{"formula": "(010) Ti₂WCo₃Ge₃ surface", "sg": "Amm2, #38", "case": "15.7 Å film", "xc": "HSEsol", "average DOS within approximately ±0.2 eV of the Fermi level [states/eV per atom]": 0.215, "spin polarisation in the vicinity of the Fermi level [%]": 24.34, "maximum spin magnetic moment on a single atom [μB]": 1.797}
{"formula": "Cu3SbTe4", "sg": "Pmn21", "case": "Mo substituting for Sb, 1 in 4", "xc": "GGA-PBEsol", "energy of substitution [eV]": 1.1}